DFT results

## H* on Mo(321) at an acac* precoverage of 2.4 nm⁻², 1.67 nm² cell, acac: acetylacetonate
rev-vdW-DF2 results
shortest bond from adsorbate H to surface Mo: 1.86 Å